DFT results

HSE06-D3(BJ) on r2SCAN+rVV10 geometries run on unsupported defect-free hexagonal BL SiO2 carrying a single selenium atom, at its landing site finished: magnetic moment from the integrated net spin density = 2 Bohr magnetons, computed band gap at Γ for a periodic sheet of 84 atoms = 1.90 eV